4H-CSi, vacant C lattice site, 4H polytype, C(h) site, q = +2, no phonon-carrier scattering, defect concentration 1×10²⁰ cm⁻³, directionally averaged | r²SCAN + T-matrix and Boltzmann transport (remark: this method missed its lab check on dopants that give free carriers; the defect's scattering is probably a little low; a lower structure may have been missed; this charge state may not be the stable one) | κ_L (300 K, boundary MFP 20 nm): 24.3 W m-1 K-1 | κ_L (300 K, boundary MFP 100 nm): 49.0 W m-1 K-1 | κ_L (300 K, boundary MFP 1000 nm): 85.8 W m-1 K-1